Calculated properties

According to r²SCAN with semicore states, an In atom (bonded to 4 O at 2.05 to 2.09 Å) in non-crystalline InGaZnO₄ formed by cooling at 270 kelvin per picosecond (defect-free, quenched sample 2) (remark: such values missed their lab check, which had only other elements; a learned potential made the glass) has a QCC C_Q for In-115 of 306 MHz.
At the LAK on r²SCAN geometries level, an In atom (bonded to 5 O; to 6 O without the defect; 2.44 Å from the defect) at an O vacancy (charge +2; the missing O was bonded to 1 In and 3 Zn; nearest metals Zn at 2.0 Å, Zn at 2.3 Å, In at 2.4 Å, Zn at 2.6 Å and Zn at 3.3 Å) in amorphous In-Ga-Zn oxide (In:Ga:Zn = 1:1:4) (remark: such values missed their lab check, which had only other elements; a learned potential made the glass) shows a QCC C_Q for In-115 of -382 MHz.
At the r²SCAN with semicore states level, an In atom (bonded to 6 O at 2.10 to 2.60 Å) in amorphous In-Ga-Zn oxide (In:Ga:Zn = 2:1:2) (defect-free, quenched sample 2) (remark: such values missed their lab check, which had only other elements; a learned potential made the glass; the sign means little, as η is near 1) shows a QCC C_Q for In-115 of 210 MHz.
According to r²SCAN, an In atom (bonded to 5 O; 3.22 Å from the defect) at an O vacancy (charge 0; the missing O was bonded to 2 In and 1 Ga; nearest metals Ga at 1.8 Å, In at 2.1 Å, In at 2.6 Å, In at 3.1 Å and In at 3.2 Å) in amorphous In-Ga-Zn oxide (In:Ga:Zn = 10:1:1) (remark: such values missed their lab check, which had only other elements; a learned potential made the glass; it may ionize in a larger cell) has a QCC C_Q for In-115 of -299 MHz and an EFG tensor asymmetry of 0.82.
At the LAK on r²SCAN geometries level, an In atom (neighbours O at 2.14, 2.16, 2.22, 2.22 and 2.32 Å; H at 1.87 Å; nearest metal In at 3.17 Å; 1.87 Å from the defect) at interstitial H (charge -1; as H on metal; nearest metals In at 1.9 Å, In at 2.3 Å, In at 2.7 Å, In at 3.2 Å and Ga at 3.4 Å) in amorphous ternary oxide containing indium and gallium in a mole ratio of 1 to 1 (remark: such values missed their lab check, which had only other elements; a learned potential made the glass; usually not the lowest form at this charge) shows a QCC C_Q for In-115 of -180 MHz and an EFG tensor asymmetry of 0.12.
At the LAK on r²SCAN geometries level, an In atom (bonded to 5 O; 3.03 Å from the defect) at an O vacancy (charge 0; the missing O was bonded to 4 In; nearest metals In at 1.8 Å, In at 2.2 Å, In at 2.9 Å, In at 3.0 Å and In at 3.1 Å) in non-crystalline In₂O₃ (remark: such values missed their lab check, which had only other elements; a learned potential made the glass; it may ionize in a larger cell; includes a lasting rearrangement of the glass; the sign means little, as η is near 1) shows a QCC C_Q for In-115 of -335 MHz.
According to LAK on r²SCAN geometries, an In atom (bonded to 5 O; 3.35 Å from the defect) at an O vacancy (charge 0; the missing O was bonded to 1 In, 1 Ga and 1 Zn; nearest metals Ga at 1.4 Å, Zn at 2.0 Å, In at 2.0 Å, In at 3.3 Å and Zn at 3.4 Å) in amorphous multicomponent oxide with In, Ga and Zn cations in a mole ratio of 2:3:1 (remark: such values missed their lab check, which had only other elements; a learned potential made the glass) has a QCC C_Q for In-115 of -196 MHz.
According to r²SCAN, an In atom (bonded to 6 O at 2.13 to 2.23 Å) in amorphous multicomponent oxide with In, Ga and Zn cations in a mole ratio of 5:1:6 (defect-free, quenched sample 2) (remark: such values missed their lab check, which had only other elements; a learned potential made the glass) has a QCC C_Q for In-115 of -101 MHz and an EFG tensor asymmetry of 0.42.
According to r²SCAN, an In atom (bonded to 5 O at 2.07 to 2.32 Å) (the lower in coupling of 2 such) in amorphous In-Ga-Zn oxide (In:Ga:Zn = 2:1:1) (defect-free, quenched sample 7) (remark: such values missed their lab check, which had only other elements; a learned potential made the glass; the sign means little, as η is near 1) has a QCC C_Q for In-115 of -169 MHz and an EFG tensor asymmetry of 0.93.
At the LAK on r²SCAN geometries level, an In atom (bonded to 6 O; 3.77 Å from the defect) at an O vacancy holding one H (charge +1; as H on metal; the missing O was bonded to 1 In and 3 Ga; nearest metals Ga at 2.1 Å, Ga at 2.1 Å, In at 2.2 Å, Ga at 2.4 Å and Ga at 3.2 Å) in amorphous In-Ga oxide (In:Ga = 1:2) (remark: such values missed their lab check, which had only other elements; a learned potential made the glass; the sign means little, as η is near 1) shows a QCC C_Q for In-115 of -237 MHz.
According to LAK on r²SCAN geometries, an In atom (bonded to 6 O; 2.46 Å from the defect) at an O vacancy holding one H (charge -1; as H on metal; the missing O was bonded to 2 In and 2 Zn; nearest metals Zn at 1.8 Å, Zn at 1.9 Å, In at 2.1 Å, In at 2.5 Å and Zn at 3.6 Å) in amorphous In-Ga-Zn oxide (In:Ga:Zn = 4:2:3) (remark: such values missed their lab check, which had only other elements; a learned potential made the glass; it may ionize in a larger cell; metals trap two of the electrons, and in HSE06 such forms are almost never as stable as charge +1) has a QCC C_Q for In-115 of -281 MHz.
At the HSE06 on r²SCAN geometries level, an In atom (bonded to 6 O; 3.11 Å from the defect) at interstitial H (charge -1; as H on metal; nearest metals In at 1.8 Å, In at 2.6 Å, In at 2.7 Å, In at 3.0 Å and In at 3.1 Å) in amorphous ternary oxide containing indium and zinc in a mole ratio of 5 to 1 (remark: such values missed their lab check, which had only other elements; a learned potential made the glass; usually not the lowest form at this charge) shows a QCC C_Q for In-115 of 245 MHz.
According to r²SCAN, an In atom (bonded to 5 O; 3.51 Å from the defect) at interstitial H (charge +1; as a hydroxyl; nearest metals In at 2.6 Å, In at 2.7 Å, In at 2.8 Å, Ga at 2.9 Å and In at 3.5 Å) in amorphous ternary oxide containing indium and gallium in a mole ratio of 3 to 1 (remark: such values missed their lab check, which had only other elements; a learned potential made the glass) has a QCC C_Q for In-115 of -236 MHz and an EFG tensor asymmetry of 0.17.
At the HSE06 on r²SCAN geometries level, an In atom (bonded to 6 O; 3.45 Å from the defect) at an O vacancy (charge +2; the missing O was bonded to 1 In, 1 Ga and 2 Zn; nearest metals Zn at 2.3 Å, In at 2.7 Å, Zn at 2.7 Å, Ga at 2.9 Å and Ga at 3.3 Å) in amorphous multicomponent oxide with In, Ga and Zn cations in a mole ratio of 3:1:2 (remark: such values missed their lab check, which had only other elements; a learned potential made the glass) shows a QCC C_Q for In-115 of -231 MHz.
According to HSE06 on r²SCAN geometries, an In atom (bonded to 6 O; 3.22 Å from the defect) at interstitial H (charge -1; as H on metal; nearest metals Zn at 1.7 Å, In at 2.0 Å, Zn at 2.7 Å, In at 2.8 Å and In at 3.2 Å) in amorphous ternary oxide containing indium and zinc in a mole ratio of 2 to 1 (remark: such values missed their lab check, which had only other elements; a learned potential made the glass; usually not the lowest form at this charge) has a QCC C_Q for In-115 of -227 MHz.
According to LAK on r²SCAN geometries, an In atom (bonded to 5 O; to 6 O without the defect; 2.95 Å from the defect) at an O vacancy holding one H (charge +1; as H on metal; the missing O was bonded to 1 In, 1 Ga and 1 Zn; nearest metals Ga at 1.7 Å, Zn at 1.9 Å, In at 2.9 Å, Zn at 3.5 Å and Ga at 3.5 Å) in amorphous multicomponent oxide with In, Ga and Zn cations in a mole ratio of 1:2:1 (remark: such values missed their lab check, which had only other elements; a learned potential made the glass; includes a lasting rearrangement of the glass) has a QCC C_Q for In-115 of 351 MHz.
At the HSE06 on r²SCAN geometries level, an In atom (bonded to 5 O; 2.68 Å from the defect) at an O vacancy holding two H (charge +2; as one H on metal and a hydroxyl; the missing O was bonded to 2 In and 2 Zn; nearest metals In at 2.0 Å, Zn at 2.2 Å, In at 2.4 Å, Zn at 2.7 Å and Zn at 3.1 Å) in amorphous multicomponent oxide with In, Ga and Zn cations in a mole ratio of 3:1:1 (remark: such values missed their lab check, which had only other elements; a learned potential made the glass) shows a QCC C_Q for In-115 of 253 MHz.
According to r²SCAN, an In atom (bonded to 6 O; to 5 O without the defect; 3.60 Å from the defect) at an O vacancy (charge +2; the missing O was bonded to 2 In, 1 Ga and 1 Zn; nearest metals Ga at 2.3 Å, In at 2.3 Å, In at 2.5 Å, Zn at 2.7 Å and In at 3.6 Å) in amorphous multicomponent oxide with In, Ga and Zn cations in a mole ratio of 4:1:1 (remark: such values missed their lab check, which had only other elements; a learned potential made the glass; includes a lasting rearrangement of the glass) has a QCC C_Q for In-115 of -170 MHz and an EFG tensor asymmetry of 0.84.
At the r²SCAN level, an In atom (with a share of the trapped electrons; neighbours O at 2.18, 2.25, 2.32 and 2.45 Å; nearest metal Zn at 2.91 Å; 2.85 Å from the defect) at an O vacancy holding one H (charge -1; as H on metal; the missing O was bonded to 1 In, 1 Ga and 2 Zn; nearest metals Ga at 1.9 Å, Zn at 2.0 Å, Zn at 2.3 Å, In at 2.9 Å and Zn at 3.5 Å) in amorphous multicomponent oxide with In, Ga and Zn cations in a mole ratio of 1:3:6 (remark: such values missed their lab check, which had only other elements; a learned potential made the glass; it may ionize in a larger cell; metals trap two of the electrons, and in HSE06 such forms are almost never as stable as charge +1) shows a QCC C_Q for In-115 of -268 MHz and an EFG tensor asymmetry of 0.85.